According to HSE06 on r2SCAN+rVV10 geometries, tetragonal (P42/nmc) HfO2 with La on 12.5% of the cation sites and Mo on 6.25% of the cation sites (stress-free, one quasi-random Hf26La4Mo2O64 cell) (remark: not checked against measurements; the tetragonal cell is distorted, and is tetragonal only on average) has a highest filled level relative to the polar Pca21 phase's (aligned at the anions) of -0.07 eV and a lowest empty level relative to the polar Pca21 phase's (aligned at the anions) of 0.50 eV.

At the HSE06 on r2SCAN+rVV10 geometries level, monoclinic (P21/c) Hf0.5Zr0.5O2 with Al on 3.12% of the cation sites and F on 1.56% of the anion sites (stress-free, one quasi-random Zr16Hf15AlO63F cell) (remark: not checked against measurements) shows a highest filled level relative to the polar Pca21 phase's (aligned at the anions) of 0.06 eV and a lowest empty level relative to the polar Pca21 phase's (aligned at the anions) of -0.30 eV.

According to HSE06 on r2SCAN+rVV10 geometries, tetragonal (P42/nmc) Hf0.5Zr0.5O2 with S on 3.12% of the anion sites (fully relaxed, single Hf₁₆Zr₁₆O₆₂S₂ SQS) (remark: not checked against measurements; the tetragonal cell is distorted, and is tetragonal only on average) has a highest filled level relative to the polar Pca21 phase's (aligned at the anions) of -0.25 eV and a lowest empty level relative to the polar Pca21 phase's (aligned at the anions) of 0.04 eV.

At the HSE06 on r2SCAN+rVV10 geometries level, Ce-doped t-ZrO₂ (P42/nmc, 12.5% cation substitution, dopants clustered on adjacent sites) (Zr₂₈Ce₄O₆₄ supercell, cell shape and volume relaxed to zero stress) (remark: not checked against measurements) shows a highest filled level relative to the polar Pca21 phase's (aligned at the anions) of -0.16 eV and a lowest empty level relative to the polar Pca21 phase's (aligned at the anions) of 0.10 eV.

According to HSE06 on r2SCAN+rVV10 geometries, monoclinic (P21/c) Hf₀.₅Zr₀.₅O₂ with Nb on 6.25% of cation sites and N on 3.12% of anion sites (fully relaxed, single Hf₁₅Zr₁₅Nb₂O₆₂N₂ SQS) (remark: not checked against measurements) has a highest filled level relative to the polar Pca21 phase's (aligned at the anions) of -0.06 eV and a lowest empty level relative to the polar Pca21 phase's (aligned at the anions) of -0.13 eV.

According to HSE06 on r2SCAN+rVV10 geometries, HfO₂ in the antipolar Pbca structure, dual-substituted on the cation sublattice with 12.5% Al and 12.5% Nb (fully relaxed, single Hf₂₄Al₄Nb₄O₆₄ SQS) (remark: not checked against measurements) has a highest filled level relative to the polar Pca21 phase's (aligned at the anions) of -0.04 eV and a lowest empty level relative to the polar Pca21 phase's (aligned at the anions) of -0.25 eV.

According to HSE06 on r2SCAN+rVV10 geometries, tetragonal (P42/nmc) HfO2 with Nd on 18.8% of the cation sites and compensating vacancies on 4.69% of the O sites (stress-free, one quasi-random Hf26Nd6O61 cell) (remark: not checked against measurements; the polar phase is strongly distorted; the tetragonal cell is distorted, and is tetragonal only on average; nearer to cubic than to tetragonal; 4f levels left out) has a highest filled level relative to the polar Pca21 phase's (aligned at the anions) of 0.14 eV and a lowest empty level relative to the polar Pca21 phase's (aligned at the anions) of 0.57 eV.

According to HSE06 on r2SCAN+rVV10 geometries, vacancy-compensated P42/nmc ZrO₂ with 6.25 cation% Sr and 3.12% of the O sites empty (dopants filling adjacent cation layers in sequence, layer normal along c of the polar phase) (Zr₃₀Sr₂O₆₂ supercell, cell shape and volume relaxed to zero stress) (remark: not checked against measurements; the tetragonal cell is distorted, and is tetragonal only on average) has a highest filled level relative to the polar Pca21 phase's (aligned at the anions) of 0.02 eV and a lowest empty level relative to the polar Pca21 phase's (aligned at the anions) of 0.18 eV.

According to HSE06 on r2SCAN+rVV10 geometries, Al,Ta:HfO₂, orthorhombic Pbcn, 6.25% Al + 6.25% Ta on cation sites (fully relaxed, single Hf₂₈Al₂Ta₂O₆₄ SQS) (remark: not checked against measurements) has a highest filled level relative to the polar Pca21 phase's (aligned at the anions) of -0.27 eV and a lowest empty level relative to the polar Pca21 phase's (aligned at the anions) of 0.04 eV.

At the HSE06 on r2SCAN+rVV10 geometries level, monoclinic (P21/c) ZrO2 with Y on 12.5% of the cation sites and compensating vacancies on 3.12% of the O sites, with the dopants filling adjacent cation planes in turn, normal to the polar phase's a axis (Zr₂₈Y₄O₆₂ supercell, cell shape and volume relaxed to zero stress) (remark: not checked against measurements; the polar phase is strongly distorted) shows a highest filled level relative to the polar Pca21 phase's (aligned at the anions) of -0.06 eV and a lowest empty level relative to the polar Pca21 phase's (aligned at the anions) of -0.24 eV.

At the HSE06 on r2SCAN+rVV10 geometries level, vacancy-compensated Ca-doped ZrO₂ in the antipolar Pbca structure, 3.12% Ca on cation sites, 1.56% V_O on O sites (fully relaxed, single Zr₃₁CaO₆₃ SQS) (remark: not checked against measurements) shows a highest filled level relative to the polar Pca21 phase's (aligned at the anions) of -0.11 eV and a lowest empty level relative to the polar Pca21 phase's (aligned at the anions) of 0.07 eV.

At the HSE06 on r2SCAN+rVV10 geometries level, HfO₂ in the tetragonal P42/nmc phase with 9.38% cerium substitution on the cation sublattice (fully relaxed, single Hf₂₉Ce₃O₆₄ SQS) (remark: not checked against measurements) shows a highest filled level relative to the polar Pca21 phase's (aligned at the anions) of -0.19 eV and a lowest empty level relative to the polar Pca21 phase's (aligned at the anions) of -0.04 eV.